Simulation summary

* La2Ru7B8 in P42/m: r²SCAN La-5d N(E_F) per eV per La atom 0.095, La-4f N(E_F) per eV per La atom 0.022, Ru-4d N(E_F) per eV per Ru atom 0.16, B-2p N(E_F) per eV per B atom 0.050
* orthorhombic Pd₃RhTe₂ in Ibam: r²SCAN Pd-4d N(E_F) per eV per Pd atom 0.49, Rh-4d N(E_F) per eV per Rh atom 1.00, Te-5s N(E_F) per eV per Te atom 0.088, Te-5p N(E_F) per eV per Te atom 0.61
* cubic ZrFe₄Zn in F-43m: r²SCAN Zr-4d N(E_F) per eV per Zr atom 1.15, Fe-3d N(E_F) per eV per Fe atom 1.29, Zn-3d N(E_F) per eV per Zn atom 0.041
* monoclinic Ca₃Ag₂Zn₄ in C2/m: r²SCAN Ca-3d N(E_F) per eV per Ca atom 0.64, Ag-4d N(E_F) per eV per Ag atom 0.030, Zn-3d N(E_F) per eV per Zn atom 0.005
* orthorhombic La₃Ag₄Au₄ in Immm: r²SCAN La-5d N(E_F) per eV per La atom 0.95, La-4f N(E_F) per eV per La atom 0.12, Ag-4d N(E_F) per eV per Ag atom 0.039, Au-5d N(E_F) per eV per Au atom 0.054
* orthorhombic CaCo₂Ga₅ in Immm: r²SCAN Ca-3d N(E_F) per eV per Ca atom 0.27, Co-3d N(E_F) per eV per Co atom 1.15, Ga-4s N(E_F) per eV per Ga atom 0.034, Ga-4p N(E_F) per eV per Ga atom 0.32
* monoclinic Pd₈AsP₂ in C2/m: r²SCAN Pd-4d N(E_F) per eV per Pd atom 0.23, As-4s N(E_F) per eV per As atom 0.061, As-4p N(E_F) per eV per As atom 0.30, P-3p N(E_F) per eV per P atom 0.38
* CaPdZn2Si in Imm2: r²SCAN Ca-3d N(E_F) per eV per Ca atom 0.56, Pd-4d N(E_F) per eV per Pd atom 0.27, Zn-3d N(E_F) per eV per Zn atom 0.014, Si-3p N(E_F) per eV per Si atom 0.60
* orthorhombic La₂AuSe in Cmcm: r2SCAN+rVV10 La-5d N(E_F) per eV per La atom 0.78, La-4f N(E_F) per eV per La atom 0.11, Au-5d N(E_F) per eV per Au atom 0.056, Se-4p N(E_F) per eV per Se atom 0.063
* Ca2Pd3Au in R-3m: r²SCAN Ca-3d N(E_F) per eV per Ca atom 0.26, Pd-4d N(E_F) per eV per Pd atom 0.24, Au-5d N(E_F) per eV per Au atom 0.082
* tetragonal FeCuAl₂ in P4/mmm: r²SCAN Fe-3d N(E_F) per eV per Fe atom 0.91, Cu-3d N(E_F) per eV per Cu atom 0.070, Al-3p N(E_F) per eV per Al atom 0.24
* tetragonal Ba₂Au₄Zn₃Sn in P-4m2: r²SCAN Ba-5d N(E_F) per eV per Ba atom 0.55, Au-5d N(E_F) per eV per Au atom 0.050, Zn-3d N(E_F) per eV per Zn atom 0.004, Sn-5s N(E_F) per eV per Sn atom 0.025, Sn-5p N(E_F) per eV per Sn atom 0.51